Computed values

* Ag<sub>2</sub>BaS<sub>2</sub>Se<sub>2</sub>Sn [C2], (001)-plane biaxial strain: -2%: DD-PBE0 theoretical band gap 1.11 eV
* CN<sub>5</sub>V<sub>6</sub> [Amm2], using the Ta<sub>6</sub>CN<sub>5</sub> cell parameters: GGA-PBEsol density of states within about 0.4 eV of the Fermi level 0.345 states/eV per atom
* Hg<sub>2</sub>S<sub>5</sub>Se<sub>3</sub>Zn<sub>6</sub> [P3m1]: GGA-PBEsol elastic constant C44 20.06 GPa, Poisson's ratio (Hill average) 0.337, longitudinal speed of sound in a polycrystal 4.196 km/s, transverse speed of sound in a polycrystal 2.083 km/s, elastic Debye temperature 249.2 K
* ScPdPtSn [F-43m]: LDA density of states within about 0.2 eV of the Fermi level 0.484 states/eV per atom, mean Fermi velocity 5.493 10⁵ m/s
* HfMoO<sub>6</sub>Ta<sub>2</sub> [R3]: r²SCAN lowest optical phonon at the zone centre (negative if imaginary) -109.9 cm⁻¹
* CGaTaTi [P-3m1], (0001) biaxial strain, ε<sub>∥</sub> = +3%, ε<sub>⊥</sub> = 0: HSE density of states within about 0.2 eV of the Fermi level 0.271 states/eV per atom, energy relative to the unstrained cell 33.33 meV/atom, mean in-plane stress, positive in tension 11.81 GPa
* La<sub>2</sub>SbSe [P4/mmm]: HSE (remark: doubtful: it includes the strain energy of another functional's geometry) formation energy -1.86 eV per atom
* infinite-layer barium cuprate: r²SCAN density of states within about 0.2 eV of the Fermi level 0.179 states/eV per atom, mean Fermi velocity 6.828 10⁵ m/s